mBJ run on GeC (R-3m) finished: calculated band gap E_g = 1.13 eV
r²SCAN run on Na4Hg4Te3Se (Cm) finished: mean atomic volume = 32.3 A^3/atom
r²SCAN run on MgCdAl4O8 (F-43m) finished: highest phonon frequency at q = 0 for the cell used in the calculation = 835.8 cm-1, ΔH_mix relative to CdAl2O4 (Fd-3m) and MgAl2O4 (Fd-3m) = 16.61 meV/atom
GGA-PBEsol run on In5NP4 (Imm2) finished: mean atomic volume = 23.1 A^3/atom
r²SCAN run on BeZn3TeS3 (Cm) finished: mean electronic dielectric constant ε_∞ = 5.985, long-wavelength index of refraction (isotropic average) = 2.446
GGA-PBEsol run on Li2CaMgBr4Cl2 (P1) finished: E_f = -1.88 eV/atom
LDA run on Cs2MgZnAg2Se4 (C222) (remark: doubtful) finished: hole effective mass (harmonic mean over directions) = 0.648 m_0
GFN1-xTB (tight binding) run on Al4P3As (P-4m2), +1.6% uniaxial strain along [100] finished: mean atomic volume = 21.6 A^3/atom
HSE run on InAl4Sb5 (I-4) finished: calculated direct gap E_g,dir = 1.782 eV
r²SCAN+SOC run on Nb4Co3Ir (I4/mmm), uniaxially strained by -4.5% along [110] finished: mean atomic volume = 14.4 A^3/atom
r²SCAN+D4 run on layered antiperovskite Li7O2Br3 (remark: without LO-TO splitting) finished: highest phonon wavenumber at q = 0 (without LO–TO splitting) = 600 cm-1
HSE run on AlPO4 (P2_1), under biaxial strain of -2.4% in the (001) plane (remark: without LO-TO splitting) finished: highest phonon wavenumber at q = 0 (without LO–TO splitting) = 1281 cm-1